First-principles data

crystal & symmetry & case & theory & remark & result \\
\hline
clean α-Al2O3(1-102) surface & - & C atom (bonded to O and 2 C; one of 2 alike) of intact adsorbed acetylacetone (enol), coverage 0.82 per nm² & PBEsol ΔSCF on r²SCAN+rVV10 geometries & at best metastable, as a reacted form is lower; less sure, as electrons probably drifted into a level that the hole pulls down & C 1s BE (vs. E_vac of the adsorbate-free surface, one-point calibration to experiment) 293.09 eV \\
amorphous gallium zinc oxide with an atomic Ga:Zn ratio of 5:1 & - & Ga atom (bonded to 4 O; 2.79 Å from the defect) at interstitial H (charge -1; as H on metal; nearest metals Ga at 1.6 Å, Ga at 2.3 Å, Ga at 2.8 Å, Ga at 2.9 Å and Zn at 3.0 Å) & r2SCAN meta-GGA & not checked against measurements; a learned potential made the glass; usually not the lowest form at this charge; without the cell's charged background, about 0.2 eV higher per unit of positive charge; with the core hole its sign may differ & initial-state gallium 1s core-electron binding energy minus its mean value in the film without defects 0.01 eV; change in the atom's initial-state Ga 1s binding energy on introducing the defect -0.05 eV \\
gas-phase silylation Ni(tmeda)Cl2 + SiHCl3 → Ni(SiCl3)(tmeda)Cl + HCl & - & tmeda: tetramethylethylenediamine & ωB97X-D3(BJ) & - & distance between the newly bonded H and Cl atoms in the second product 1.28 Å; MBO of the newly formed H–Cl bond in product 2 0.99 \\
Al4Sb3As & P-43m & Zn on Al's site, an ordered alloy & HSE06 hybrid DFT & spin-orbit coupling matters here, and is left out; may be too deep; not checked against measurements & (0/1−) thermodynamic transition level above the valence band edge 0.25 eV; (0/1−) thermodynamic transition level below the conduction band edge 1.18 eV \\
the gas-phase protolysis MgCp2 + HI → MgCpI + CpH & - & - & ωB97X-D3(BJ) & - & reaction entropy ΔS_r (298 K, 1 bar) 31.2 J/(mol K); zero-point energy difference (products minus reactants) 12.3 kJ/mol \\
rhombohedral LaAlO3 & R-3c, no. 167 & Hf-vacancy pair (Hf_Al–V_O), in its lowest form at each charge & HSE06 hybrid DFT & rough, as the host's stress is far from linear; the supercell may bias an open shell's anisotropy; not checked against measurements & lowest principal value of the elastic dipole tensor for q = -1, E_F = E_VBM (positive = expansive) 14.1 eV; intermediate principal value of the elastic dipole tensor (positive = expansive) for charge state -1, Fermi level at the VBM 16.9 eV; largest principal value of the elastic dipole tensor in charge state -1 with the Fermi level at the VBM (positive for lattice expansion) 19.6 eV \\
single Co adatom at a square-microfacet (A-type) step on the Pt(111) surface & - & - & transition-state theory on r²SCAN+rVV10 with PBEsol's prefactor & this method missed its lab check on barriers; the slab's magnetism may be an artefact & rate constant k(25 °C) per path for hops along the step's lower edge 21 s⁻¹; rate constant k(100 °C) per path for hops along the step's lower edge 4200 s⁻¹; rate constant k(250 °C) per path for hops along the step's lower edge 1.8e+06 s⁻¹; rate constant k(400 °C) per path for hops along the step's lower edge 5.2e+07 s⁻¹ \\
amorphous In-Ga-Zn oxide (In:Ga:Zn = 1:4:1) & - & Zn atom (neighbours O at 1.95, 1.97, 2.06 and 2.08 Å; nearest metal Ga at 3.05 Å; 3.1 Å from the defect) at an O vacancy (charge +2; the missing O was bonded to 1 In, 1 Ga and 1 Zn; nearest metals Ga at 2.0 Å, Zn at 2.3 Å, In at 2.8 Å, Ga at 3.1 Å and Zn at 3.1 Å) & HSE06 on r²SCAN geometries & such values missed their lab check; a learned potential made the glass; includes a lasting rearrangement of the glass & C_Q(⁶⁷Zn) 22.7 MHz; EFG asymmetry parameter η 0.75 \\
amorphous indium zinc oxide with an atomic In:Zn ratio of 1:5 & - & Zn atom (bonded to 4 O; to 5 O without the defect; 3.73 Å from the defect) at interstitial H (charge -1; as H on metal; nearest metals Zn at 1.6 Å, Zn at 1.6 Å, Zn at 2.6 Å, Zn at 2.7 Å and Zn at 2.9 Å) & r2SCAN meta-GGA & such values missed their lab check; a learned potential made the glass; the structure isn't a minimum in HSE06; usually not the lowest form at this charge; includes a lasting rearrangement of the glass & C_Q(⁶⁷Zn) -20.1 MHz; EFG asymmetry parameter η 0.79 \\
ZrSiO4 & I41/amd & P on O's site & r²SCAN with HSE06 band edges & this method missed its lab check on levels & zero-phonon line energy E_ZPL for capture of a hole by the defect with charge -1 3.91 eV; relaxation energy for hole capture in charge state -1 0.84 eV; ⟨ħω⟩ (h⁺ capture, initial q = -1) 73 meV; lower-bound estimate of the Huang–Rhys parameter S for hole trapping in charge state -1 11.4; classical hole capture barrier from the configuration coordinate diagram (initial charge -1) 2.82 eV; 300 K emission peak width (FWHM) for capture of a VBM hole by the -1 charge state 0.62 eV \\
NiSi2 & Fm-3m & Co on Si's site & r2SCAN meta-GGA & - & partial charge on cobalt from Bader analysis -0.11 e; atomic magnetic moment of cobalt 0 μ_B; Ω_rel -8.4 Å^3; minimum Co-Si distance 2.48 Å; minimum Co-Ni distance 2.52 Å \\
bare, unpassivated (-111) surface of the monoclinic polymorph of ZrO2 & - & surface Zr atom (bonded to 7 O, and to F of the adsorbate; 1.4 Å below the adsorbate-free surface's top heavy atom) beside reacted CF2 (split into CF (on O and Zr) and F (on Zr)), coverage 0.75 per nm² & PBEsol ΔSCF on r²SCAN+rVV10 geometries & its lab check passed, but had no case like this; its calibration, in a metal, may not carry over; other products may be lower; less sure for a transition metal in a compound & Zr 3d5/2 BE (vs. E_vac of the adsorbate-free surface, one-point calibration to experiment) 186.22 eV \\
gas-phase silylation Ni(EtCp)2 + SiH4 → Ni(EtCp)(SiH3) + EtCpH & - & EtCpH: 1-ethylcyclopentadiene & ωB97X-D3(BJ) & - & reaction entropy ΔS_r (298 K, 1 bar) 54.8 J/(mol K); zero-point energy difference (products minus reactants) 7.3 kJ/mol \\
Pca2₁ HfO2 with 6.25% Mg on cation sites, compensated by vacancies on 3.12% of O sites & - & (111) film at +2% biaxial strain, one quasi-random Hf30Mg2O62 cell, uniform polarization reversal with oxygen crossing the cation planes, through Pbcm & DFT-LDA & the same calculation in r2SCAN+rVV10 missed its lab check; real films switch at far lower fields & E_c,int from the path's maximum slope, forward direction 23.7 MV/cm; ideal coercive field from the steepest point of the switching energy profile, backward 17.7 MV/cm \\
reaction TiCpCl3(g) + 7/4 Si2H6(g) → TiSi2(s) + CpH(g) + 3/2 SiCl2(g) + 19/4 H2(g) & - & - & CCSD(T) with measured sublimation enthalpies and rev-vdW-DF2's formation energy of the solid & - & change in enthalpy on reaction, ΔH, at 298 K 2.01 eV \\
sphalerite (ZnS) & - & vacancy-H pair (V_S–H_i), charge -1, C2v symmetry, local vibrational mode: the 3rd highest of 3, a bend or wag of H across its bonds to Zn and Zn & r2SCAN meta-GGA & the cell may be too small & harmonic wavenumber 602 cm⁻¹; harmonic frequency calculated in the 64-atom host supercell with one k-point 594 cm⁻¹; harmonic vibrational frequency of the deuterated defect (H → D) 440 cm⁻¹ \\